TiNb2SiGe5 [C2] | HSE03 | calculated band gap: 0.00 eV